Computed values

compound & system & functional & remark & Si 2p3/2 core-level binding energy (CLBE, from the surface's pre-adsorption vacuum level, aligned to one measured peak) [eV] & ΔBE(Si 2p3/2) vs. the substrate peak [eV] \\
\hline
bare Si$_{0.5}$Ge$_{0.5}$(100) slab with surface dimers buckled in a p(2 × 2) pattern & Si atom (bonded to 3 Cl and Si) of intact adsorbed Si2Cl6, adsorbate coverage of 0.82 per nm² & PBEsol ΔSCF on r2SCAN+rVV10 geometries & its lab check passed, but had no case like this; one random arrangement of the alloy; at best metastable, as a reacted form is lower & 106.69 & 2.39 \\
bare (0001) β-Si$_3$N$_4$ & surface Si atom (bonded to 3 N, and to O of the adsorbate; 0.3 Å below the adsorbate-free surface's top heavy atom) beside reacted Mo(CO)6 (split into C5MoO5 (on N and Si) and CO (on N and Si)), adsorbate coverage of 0.67 per nm² & PBEsol ΔSCF on r2SCAN+rVV10 geometries & its lab check passed, but had no case like this; the surface is metastable, as it has a lower form; other products may be lower & 106.93 & 0.20 \\